First-principles data

With r2SCAN, we obtain for Te_N substitutional defect at the interface between Pd(001) and GaN(0001) (1.42 x 10^14 cm^-2) (remark: the reference site may not be converged; an idealized interface; this method failed its lab check on Si and Ge) an interfacial segregation energy relative to bulk GaN of -3.40 eV.